TaCo2 in Cmmm, no. 65; AM05; density of states within about 0.2 eV of the Fermi level 0.553 states/eV per atom
Nb2Tl in I4/mmm, no. 139; r2SCAN+SOC; density of states within about 0.2 eV of the Fermi level 0.760 states/eV per atom; mean Fermi velocity 3.527 10⁵ m/s
Pt5Ga in Cmmm, no. 65; r2SCAN meta-GGA; density of states within about 0.2 eV of the Fermi level 0.813 states/eV per atom
ZrWNb2N4 in P3m1; DFT (PBEsol); density of states within about 0.2 eV of the Fermi level 0.402 states/eV per atom; shear modulus (Hill average) 172.9 GPa; Young's modulus (Hill average) 441.1 GPa; elastic constant C11 571.7 GPa; elastic constant C12 223.1 GPa; elastic constant C13 200.0 GPa
LuIr in P63/mmc, no. 194, uniaxially strained by -2.4% along [0001]; HSE06 hybrid DFT; density of states within about 0.2 eV of the Fermi level 0.684 states/eV per atom; mean Fermi velocity 3.468 10⁵ m/s; uniaxial stress, positive in tension -1.807 GPa
Co4Si in I4/m, no. 87, uniaxially strained by -1.5% along [001]; WC; density of states within about 0.2 eV of the Fermi level 1.327 states/eV per atom; spin polarisation near the Fermi level -54.29 %; largest spin moment on one atom 1.192 μB
Pd2Fe7 in P-31m, no. 162; LAK; density of states within about 0.2 eV of the Fermi level 0.435 states/eV per atom; spin polarisation near the Fermi level -47.87 %; largest spin moment on one atom 3.071 μB
ZrAuPdAl in F-43m, no. 216; r2SCAN+SOC; density of states within about 0.2 eV of the Fermi level 0.426 states/eV per atom; mean Fermi velocity 5.889 10⁵ m/s